1. Lu3AlO6 (R-3): DFT-PBE (remark: doubtful: it includes the strain energy of another functional's geometry) E_f -3.39 eV/atom
2. In3GaSe4 (Pm): optB88-vdW atomic volume 29.4 Å3/atom
3. ZnNa2Se2 (Ibam), nitrogen atom occupying a selenium lattice site (N_Se), doped with 25% nitrogen: DFT-PBE total spin magnetic moment of the cell 1 μB
4. ordered Si0.75Ge2.25N4 (P1): DFT-PBE CBM effective mass 0.33 m_0
5. B3 AlAs(110) surface, thickness t = 10.1 Å: DFT-PBE computed E_gap 0.81 eV [measured: bulk AlAs (F-43m): band gap 2.16 eV (approximate)]
6. ordered In0.5Ga0.5As0.25P0.25Sb0.5 (Cm): DFT-r2SCAN atomic volume 28.0 Å3/atom
7. ordered Ge0.25Si0.75(100) surface (Fmm2), 7.8-Å-thick slab passivated with hydrogen: DFT-PBEsol surface energy referenced to the bulk and molecular H2 0.244 J m⁻²
8. NiMn2Si(100) surface (I-4m2), thickness t = 5.4 Å: PW91 (remark: doubtful: it includes the strain energy of another functional's geometry) specific surface energy 2.31 J m⁻²